Computed values

We ran HSE06 on Sr2CrRuO6 (space group Cmc2_1) and found that its electronic band gap at the HSE06 level is 1.97 eV.

We ran HSE06 on CuCrF6 (space group R-3) and found that its electronic band gap at the HSE06 level is 1.73 eV.

When CuPt3O6 (space group Cmmm) is calculated with HSE06, the electronic band gap at the HSE06 level is 0.15 eV.

We ran HSE06 on Ba2Co2O5 (space group Cc) and found that its electronic band gap at the HSE06 level is 3.34 eV.